First-principles data

compound & theory & remark & distance to the nearest W atom (at its lowest site) [Å] & height above the clean surface's outermost atom (at its lowest site) [Å] & Bader charge (at its lowest site) [e] & magnitude of its Hirshfeld spin moment (at its lowest site) [μB] \\
\hline
single tungsten adatom on tungsten (110) with titanium on a quarter of the top-layer lattice sites & r2SCAN+rVV10 & the added element's arrangement is assumed & 2.46 & 1.72 & -0.32 & 0.00 \\